Compound, System, Functional, Remark, Result
bare Mo(110), "reaction [C6H5N]H* + MoOF4 → [C6H5N]MoOF3* + HF at a full inhibitor layer of aniline (bound by aniline → C6H6N* + ½ H2; 2.6 per nm²), 1.54 nm² cell", r²SCAN+rVV10, "not checked against measurements; the adsorbed precursor is ionized, so this holds only at about one per cell", ΔE‡ (from the adsorbed state) 1.89 eV
otherwise H-saturated Si(001)(2×1), "reaction AsCl3(g) → AsCl2* + Cl* (dissociative adsorption) at the two atoms of one dimer (bare Si and bare Si), 2.36 nm² cell", r²SCAN+rVV10, this method missed its lab check on barriers; no saddle was found, forward barrier from the beginning of the reaction path 0.00 eV